First-principles data

WNb11 (space group Immm), +1.5% uniaxial strain along [010] by DFT (PBEsol) => volume per atom 17.4 Å3/atom